Simulation summary

| compound | space group | theory | DOS near E_F (about ±0.2 eV) [states/eV per atom] |
|---|---|---|---|
| YAg2Zn | C2/c | AM05 | 0.452 |